| Compound | Space group | Theory | Volume [Å³ per atom] |
|---|---|---|---|
| Al2 In2 N3 P1 | Pmm2 | DFT-LDA | 14.6 |